Compound; Symmetry; Case; Functional; Remark; Result
strontium tin oxide Sr4SnO6; R-3c; neutral Sr vacancy (6-fold site), 44-site supercell; DFT (r2SCAN); -; "calculated maximum gap around the Fermi energy 3.645 eV; calculated energy gap between occupied and unoccupied states 0.000 eV"
hexagonal dilithium peroxide; -; Mg incorporated on the Li sublattice (site 2 of 2), substituted fraction x = 1/16; DFT (LDA); doubtful: it includes the strain energy of another functional's geometry; substitution energy E_sub 0.1 eV
Sc7Ge2Te2; Imm2; neutral Te vacancy (7-fold site), relative to the pure elements, supercell of 33 atoms; DFT (r2SCAN); -; formation energy 3.9 eV
hexagonal InGaO3; P63/mmc; Be incorporated on the Ga sublattice, substituted fraction x = 1/6; DSH; -; largest single-site spin moment (m_max) 0.613 μ_B
MgNi2In4; R-3m; Co substituting for Ni, 1 in 8; DFT (r2SCAN); -; "a-axis length 4.312 Å; unit-cell parameter c 27.00 Å; doped-site bond distance d_avg, averaged over the 8 nearest neighbours 2.644 Å; per-atom volume change ΔV/V0 0.006 %"
Ca-Mg-Ir compound Ca2Mg3Ir; P63/mmc; -; r²SCAN+D3(BJ); -; formation energy -0.2 eV per atom
Cs2Sb2Al2O7; P-3m1; -; DFT (LDA); -; "calculated maximum gap around the Fermi energy 3.549 eV; calculated energy gap between occupied and unoccupied states 3.549 eV"
Bi3Te2Se; P-3m1; Sb incorporated on the Bi sublattice (site 2 of 3), substituted fraction x = 1/18; hybrid DFT (HSE06); -; calculated energy gap between occupied and unoccupied states 0.000 eV
francium thallium chloride FrTlCl3; -; (110) thin film, roughly 8 Å in thickness, outermost Cl sites occupied by Br; DFT-PBEsol; -; conduction band minimum below the vacuum level 4.7 eV
iridium manganese telluride Ir2MnTe6; C2/m; -; hybrid DFT (HSE06); -; net spin moment 0.4 μB per atom
Hf3S4Se2; P31m; -; rVV10; -; volume per atom 24 Å³ per atom
Ca2Ag; -; (10-10) film, about 7 Å thick, with Sr for the outermost Ca; HSEsol; -; calculated VBM–CBM gap 0.0 eV